First-principles data

α-germanium telluride (space group R3m, rhombohedral) by WC → calculated band gap 0.49 eV [observed: optical gap = 0.8 eV (crystalline, approximate absorption edge, probably Burstein-shifted above the true gap)]